{"compound": "low-density amorphous structure of InGaZnO₄ at 5.24 grams per cubic centimetre", "system": "O atom (neighbours Ga at 1.84 Å (which has 4 O), Zn at 1.90 Å (4 O), In at 2.09 Å (5 O); 3.32 Å from the defect) at an O vacancy holding one H (charge -1; as H on metal; the missing O was bonded to 1 In, 1 Ga and 1 Zn; nearest metals Zn at 1.5 Å, Ga at 1.9 Å, In at 2.2 Å, Zn at 2.7 Å and In at 3.1 Å)", "method": "HSE06 on r2SCAN geometries", "remark": "such values missed their lab check; a learned potential made the glass; metals trap two of the electrons, and in HSE06 such forms are almost never as stable as charge +1", "C_Q(¹⁷O) [MHz]": 5.12, "quadrupolar asymmetry parameter η_Q": 0.22}
{"compound": "an O vacancy near the interface of Al2O3 on GaN(0001)", "system": "1.1 Å into the amorphous Al2O3 from interface 2, the N face, (000-1), of GaN against Al2O3, at a site bonded to 3 Al", "method": "HSE06", "remark": "one site in one model; one charge is only metastable; the glass itself may hold the carrier; the defect moves or rebonds away from this site; not converged with the cell's size; this method missed its lab check", "(-1/-2) charge transition level above the VBM of GaN [eV]": 4.11, "E_CBM(GaN) − ε(-1/-2) [eV]": -0.89, "E_t − E_v (-1/-2), a-Al₂O₃ [eV]": 5.43, "E_c − E(-1/-2), amorphous Al₂O₃ [eV]": 0.01}
{"compound": "SiO2 on Si0.5Ge0.5(001) strained to Si", "system": "Si dangling bond (backed by two Si and one Ge, a model of the Pb1 centre) near the interface, 1.0 Å into the Si0.5Ge0.5 from interface 1, total charge 0, reaction: Si• + H2 → Si-H + H", "method": "HISS + transition-state theory with a kT/h prefactor", "remark": "one path at one site in one model; the same calculation in HSE06 missed its lab check", "log10 k_f (k_f in s⁻¹, ZPE-corrected) at 125 °C": -0.6, "log10 k_f (k_f in s⁻¹, ZPE-corrected) at 400 °C": 5.1, "log10(k_reverse [s⁻¹]) at 125 °C, incl. ZPE": 10.7, "log10(k_reverse [s⁻¹]) at 400 °C, incl. ZPE": 11.8}
{"compound": "5-layer stack of GaSe in AbbA BccB CaaC AbbA BccB stacking", "system": "sites lettered from the bottom, anions in capitals", "method": "LDA", "remark": "not checked against measurements; the LDA lacks long-range dispersion", "interlayer E_bind (per interface) [meV/Å²]": 8.88}
{"compound": "gas-phase transition structure for abstraction by H from VOCl₃, forming VOCl₂ and HCl", "system": "doublet path", "method": "ωB97X-D3(BJ)", "magnitude of the imaginary vibrational frequency [cm⁻¹]": 1202, "Σq_Hirshfeld (atoms of reactant 1) [e]": -0.03, "total spin population on the atoms of the first reactant": 0.29}
{"compound": "organosilicate glass (SiCOH) with 25% of the bridging O atoms replaced by CH₂ (Si₃₂C₁₆O₄₈H₃₂ supercell)", "system": "one N2 molecule, at one cell's lowest site, centred 3.25 Å from the nearest atom of the undisturbed glass, closest contact N to H 2.98 Å", "method": "rev-vdW-DF2 on r2SCAN+rVV10 geometries", "remark": "not checked against measurements; the glass is a bond-switching model", "solution energy (relative to the free gas, negative if bound) [eV]": -0.27}
{"compound": "1,2,4-triazole adsorbed on diamond(100)-(2×1), with one H on each dimer atom", "system": "coverage 0.99 per nm², intact", "method": "r2SCAN+rVV10", "surface deformation energy [eV]": 0.00, "ΔE_def of the adsorbate [eV]": 0.00, "interaction term of the adsorption energy, with adsorbate and surface in their deformed geometries [eV]": -0.33, "non-local van der Waals contribution to the adsorption energy [eV]": -0.24}
{"compound": "Cr on Te's site in free-standing monolayer 2H-MoTe2", "method": "r2SCAN+rVV10", "remark": "such values missed their lab check", "E(+/0) - E_VBM [eV]": 0.02, "E_CBM - E(+/0) [eV]": 1.15, "(+1/0) transition level referenced to vacuum [eV]": -5.05, "E(0/-) - E_VBM [eV]": 0.67, "E_CBM - E(0/-) [eV]": 0.51, "(0/-1) transition level referenced to vacuum [eV]": -4.41}
{"compound": "gaseous MoCl2(OEt)⁻", "system": "quintet, anion of: dichloro(ethoxo)molybdenum", "method": "ωB97X-D3(BJ)", "highest Hirshfeld-partitioned spin population at a single Cl center": 0.14, "Hirshfeld spin population of the ethoxide ligand": 0.17}
{"compound": "amorphous WO₃ with 4.1 OH/nm² (model of the native oxide on W)", "system": "reaction [C2H5O]* + MoO2Cl2 → Cl* + [C2H5O]MoO2Cl at a full inhibitor layer of ethanol (bound by EtOH + OH* → C2H5O* + H2O; 3.4 per nm²), less one molecule per cell,, 1.46 nm² cell, gas at 10 Pa", "method": "transition-state theory on r2SCAN+rVV10", "remark": "not checked against measurements; from a constrained structure, not a true saddle; one patch of a glass that a learned potential made; the true top may be higher; with estimated vibrations", "log10 of the frequency factor for reaction of the adsorbed molecule in s⁻¹ at 400 °C": 13.2, "log10 k_fwd (k_fwd in s⁻¹, adsorbed reactant) at 400 °C": 5.8}
{"compound": "a free-standing (111) film of 2 cation layers cut from polar orthorhombic (Pca21) HfO2", "system": "polar axis c, with 4 H2O taken up on each face and 1 × (H⁺ taken off on the positive face and H⁺ added on the negative face) per 45 Å² cell", "method": "one-shot HSE06 on r2SCAN+rVV10 orbitals and geometries", "remark": "not checked against measurements; some molecules are loosely bound and turn easily; sensitive to the arrangement of H; the k-mesh can miss a band edge", "depth of the bulk conduction band minimum below the vacuum level of the positive polar face [eV]": 0.65, "E_vac − E_CBM(bulk) at the negative polar face [eV]": -0.38}
{"compound": "α-quartz SiO2", "space_group": "P3221", "system": "Sb on Si's site", "method": "r2SCAN", "QTAIM charge of the Sb atom with the defect in the +1 charge state [e]": 3.08, "QTAIM charge of the Sb atom with the defect in the 0 charge state [e]": 2.48, "QTAIM charge of the Sb atom with the defect in the -1 charge state [e]": 2.07}
{"compound": "gaseous Ni(Me-amd)2", "system": "10 Pa in 100 Pa of N2, Me-amd: N,N'-dimethylacetamidinate", "method": "unimolecular rate theory on PBE0-D3(BJ)", "remark": "the same calculation in ωB97M-V missed its lab check on main-group rates; the fastest channel needs a change of spin, so may be far slower", "lg(k_upper / s⁻¹) at 100 °C, one-step unimolecular decomposition, sum over channels": -17.0, "lg(k_upper / s⁻¹) at 200 °C, one-step unimolecular decomposition, sum over channels": -8.8, "lg(k_upper / s⁻¹) at 300 °C, one-step unimolecular decomposition, sum over channels": -3.4, "lg(k_upper / s⁻¹) at 400 °C, one-step unimolecular decomposition, sum over channels": 0.4, "temperature at which the upper bound on the total single-step unimolecular decomposition rate constant reaches 0.01 s⁻¹ [°C]": 335}
{"compound": "clean W(110)", "system": "reaction MoOCl4 → MoOCl3* + Cl* at a full inhibitor layer of butanethiol (bound by BuSH → C4H9* + S* + ½ H2; 2.7 per nm²), 1.48 nm² cell, gas at 10 Pa", "method": "transition-state theory on optB88-vdW//r2SCAN+rVV10", "remark": "not checked against measurements; an unconfirmed saddle; the inhibitors move aside, over an unknown barrier; with estimated vibrations", "E_a(from adsorbed state, 400 °C) in the Arrhenius rate law [eV]": 0.50, "log10 k_fwd (k_fwd in s⁻¹, adsorbed reactant) at 400 °C": 9.5, "decadic logarithm of the reverse reaction rate constant, k in s⁻¹, at 400 °C": 4.0, "log10 of the reaction probability at 400 °C": 0.0}
{"compound": "non-crystalline In–Ga–Zn oxide with [In]:[Ga]:[Zn] = 2:2:1", "system": "O atom (bonded to 1 In and 2 Ga at 1.81 to 2.23 Å), defect-free, quenched sample 8", "method": "HSE06 on r2SCAN geometries", "remark": "such values missed their lab check; a learned potential made the glass", "C_Q(¹⁷O) [MHz]": -5.09}
{"compound": "first transition state (TS1) of Si–O bond cleavage by H2O, assisted by H₃PO₄, in the Si(OH)₃-OSiF₃ cluster model of SiO₂ in water", "system": "3 further explicit waters, etchant at 1 mol/L, associative path; at this point: Si-O forms", "method": "B3LYP-D4/C-PCM", "r(Si–O_leaving) [Å]": 1.691, "magnitude of the imaginary vibrational frequency [cm⁻¹]": 134, "length of the forming Si–O bond [Å]": 2.319, "entering group–reaction centre–leaving group angle [°]": 179}